| Formula | System | Theory | Remark | Result |
|---|---|---|---|---|
| cleavage of the Si–Si bond in the Si cluster model Si(SiH3)(OH)F-SiH3 by aqueous HF2⁻ | 3 further explicit waters, etchant at 1 mol/L, associative path | PBE0-D3(BJ)/SMD//B3LYP-D4 | this method missed its lab check | Gibbs free energy of the reactant complex relative to the separated reactants at 25 °C 16.9 kJ/mol; ΔG at 25 °C from the separated reactants to the first transition state (Si–F bond formation with hydrogen transfer) 27.9 kJ/mol; ΔG of the first intermediate (adduct) vs. separated reactants at 25 °C 12.7 kJ/mol; ΔG‡ of TS2 (Si–Si scission, 25 °C) measured from the separated reactants 55.3 kJ/mol; ΔG of the second intermediate vs. separated reactants (bond broken, new group bound to the center, 25 °C) 45.5 kJ/mol; Gibbs free energy of TS3 (2 H transfers) relative to the separated reactants at 25 °C 45.4 kJ/mol |
| the aqueous cleavage of the Si-O bond of Si(OH)3-OSi(OH)3 (a cluster model of SiO2) by two HF | 3 further explicit waters, etchant at 1 mol/L, its parts already together, associative path | ωB97M-V/SMD//B3LYP-D4 | this method missed its lab check | Gibbs free energy of the reactant complex relative to the separated reactants at 25 °C 22.1 kJ/mol; first transition-state free energy referenced to the reactants at infinite separation (silicon–fluorine bond formation, 25 °C) 50.6 kJ/mol; Gibbs energy of the addition intermediate at 25 °C measured from the isolated reactants 33.9 kJ/mol; Gibbs free energy of TS2 (Si–O bond cleavage with 2 H transfers) relative to the separated reactants at 25 °C 41.7 kJ/mol; relative Gibbs energy of the post-reaction complex (25 °C, separated reactants as zero) 13.4 kJ/mol |
| aqueous reaction between HF and Si(OH)3-CH(SiH3)2 (a cluster analogue of SiC or SiCO) that breaks the Si–C linkage | 3 further explicit waters, etchant at 1 mol/L, associative path | ωB97M-V/C-PCM//B3LYP-D4 | this method missed its lab check | Gibbs free energy of the reactant complex relative to the separated reactants at 25 °C 18.1 kJ/mol; first transition-state free energy referenced to the reactants at infinite separation (silicon–fluorine bond formation, 25 °C) 68.4 kJ/mol; Gibbs energy of the addition intermediate at 25 °C measured from the isolated reactants 62.4 kJ/mol; relative Gibbs energy of TS2 at 25 °C (Si-C cleavage and 2 H transfers, separated reactants = 0) 145.3 kJ/mol; relative Gibbs energy of the post-reaction complex (25 °C, separated reactants as zero) -76.3 kJ/mol |
| aqueous-phase hydrolytic cleavage of the Si–Cl bond of SiH3-Cl with H3O⁺ as the acid | 3 further explicit waters, etchant at 1 mol/L, associative path | PBE0-D3(BJ)/SMD//B3LYP-D4 | this method missed its lab check; probably too high, as the hydronium must stay beside the bond | Gibbs free energy of the reactant complex relative to the separated reactants at 25 °C 32.7 kJ/mol; Gibbs energy of the addition intermediate at 25 °C measured from the isolated reactants 50.5 kJ/mol; Gibbs free energy of TS2 (Si–Cl bond cleavage with H transfer) relative to the separated reactants at 25 °C 60.3 kJ/mol; relative Gibbs energy of the post-reaction complex (25 °C, separated reactants as zero) 42.8 kJ/mol |